{"formula": "Sn4PbSe5", "sg": "#12", "case": "point defect Pb_Se[0] (next to 2 Pb and 4 Sn), calculated in a cell of 30 atoms", "xc": "r²SCAN", "average outward displacement of the defect's nearest neighbors [Å]": 0.032, "largest displacement magnitude among host-lattice atoms [Å]": 0.258}
{"formula": "CdSiSb2", "case": "thin (110)-oriented layer, film thickness ~9 Å, plane indexed on the ordered lattice, P replacing the outermost Sb atoms", "xc": "GGA-PBEsol", "electron affinity χ [eV]": 4.48}
{"formula": "(0001) YMg2As2 surface", "sg": "#164", "case": "13.7-Å-thick slab", "xc": "BEEF-vdW", "density of states N(E) averaged over approximately E_F ± 0.2 eV [states/eV per atom]": 0.482}
{"formula": "ordered Mn3Si1.5Ge0.5", "sg": "#160", "xc": "PBEsol+DMFT", "largest persistent d-electron local moment in the paramagnet [μB]": 1.877, "largest equal-time local magnetic moment of any d shell [μB]": 2.613}
{"formula": "Cu3Sn", "sg": "I4/mmm", "case": "Li substituting for Cu (site 2 of 2), 1 in 24", "xc": "r²SCAN", "density of states N(E) averaged over approximately E_F ± 0.4 eV [states/eV per atom]": 0.257}
{"formula": "Al3NiCoRh", "sg": "#156", "xc": "r²SCAN", "remark": "doubtful: it includes the strain energy of another functional's geometry", "ΔE_f [eV/atom]": -0.79}
{"formula": "(101) Al2CoRu2 surface", "sg": "#139", "case": "9.0-Å-thick slab", "xc": "HISS", "remark": "doubtful: it includes the strain energy of another functional's geometry", "surface formation energy [J/m²]": 2.60}
{"formula": "CaNbO3", "sg": "R3c", "case": "Fe substituting for Ca, 1 in 6", "xc": "GGA-PBEsol", "remark": "doubtful", "net magnetic moment of the simulation cell (spin only) [μB]": 2.67}
{"formula": "Au3Cu2Zn3", "sg": "P-62m", "case": "(10-10) surface, 18.1 Å film", "xc": "PET-OMat-S (machine-learned potential)", "surface formation energy [J/m²]": 0.87}
{"formula": "(10-10) MoVF6 surface", "sg": "#148", "case": "4.5-Å-thick slab", "xc": "LDA+U", "ionization potential (IP) [eV]": 5.78}
{"formula": "BeK2Rb2As2", "sg": "#166", "xc": "GGA-PBEsol", "elastic-constant Debye temperature T_D [K]": 155.5}
{"formula": "(100) MnSc2Ge2 surface", "sg": "#127", "case": "9.8-Å-thick slab", "xc": "r2SCAN+rVV10", "remark": "not the ground state", "density of states N(E) averaged over approximately E_F ± 0.2 eV [states/eV per atom]": 0.530, "spin polarization P close to the Fermi level [%]": 10.11, "largest single-site spin moment (m_max) [μB]": 4.202}
{"formula": "Sc7CoCl12", "sg": "R-3", "case": "neutral Co-on-Cl antisite (site 1 of 2), 40-atom cell", "xc": "r²SCAN", "net magnetic moment of the simulation cell (spin only) [μB]": 0.000, "largest single-site spin moment (m_max) [μB]": 0.971}
{"formula": "PtMn", "sg": "P4/mmm", "case": "Ru substituting for Mn, 1 in 16", "xc": "GGA-PBEsol", "average bond length at the dopant site (12 nearest neighbors) [Å]": 2.695, "relative change in volume per atom [%]": 0.011}
{"formula": "In2AlPdRh2Zr3", "sg": "#38", "xc": "r2SCAN+rVV10", "density of states N(E) averaged over approximately E_F ± 0.4 eV [states/eV per atom]": 0.469}
{"formula": "CoFe3", "sg": "#129", "xc": "EAM (force field)", "incompressibility [GPa]": 179}
{"formula": "ordered Mg0.25Cd0.25Zn0.5Te", "sg": "#156", "xc": "GGA-PBEsol", "incompressibility [GPa]": 43}
{"formula": "BiGaO3", "sg": "Pmc21", "case": "Sn substituting for Bi, 1 in 6", "xc": "SevenNet-0 (machine-learned potential)", "remark": "doubtful: it relaxed to a cell whose proportions differ from the given one's by over 8%", "ΔE_sub [eV]": -0.06}
{"formula": "Zn3Pt5", "sg": "#65", "xc": "GGA-PBEsol", "density of states N(E) averaged over approximately E_F ± 0.4 eV [states/eV per atom]": 0.510}
{"formula": "Sn7Ru2La3", "sg": "#10", "case": "point defect La_i[0], pure-element reservoirs, 24-atom supercell", "xc": "optB88-vdW", "remark": "doubtful: it includes the strain energy of another functional's geometry", "formation energy E_f [eV]": 3.48}
{"formula": "(110) Ni2MnSc3 surface", "sg": "#123", "case": "4.4-Å-thick slab", "xc": "GGA-PBEsol", "net spin moment [Bohr magnetons per atom]": 0.36}
{"formula": "Ru6CoAg", "sg": "P4/mmm", "case": "Zn substituting for Ag, 1 in 4", "xc": "r²SCAN", "a-axis length [Å]": 3.765, "c-axis length [Å]": 7.570, "average bond length at the dopant site (12 nearest neighbors) [Å]": 2.688, "relative change in volume per atom [%]": -0.619}
{"formula": "CdSnS2", "sg": "P63mc", "xc": "r²SCAN", "calculated electronic band gap [eV]": 1.15}
{"formula": "ZnAt2", "sg": "#122", "case": "point defect O_i[0], 30-atom supercell, Zn-rich conditions", "xc": "HSE", "formation energy E_f [eV]": 0.27}